Calculated properties

compound; space group; theory; energy of mixing from K2PtS2 and K2PdS2 in the Cmc21 structure [meV/atom]
K4PdPtS4; Cm; r2SCAN-L; 0.023